First-principles data

InGaPSb (space group P3m1), +1.6% biaxial strain in the (0001) plane, other dimensions held by DFT-PBE -> average DOS within approximately ±0.2 eV of the Fermi level 0.161 states/eV per atom, average band velocity magnitude at E<sub>F</sub> 3.334 10⁵ m/s, E<sub>strained</sub> − E<sub>unstrained</sub> 4.463 meV per atom, ⟨σ<sub>∥</sub>⟩ (tension positive) 1.580 GPa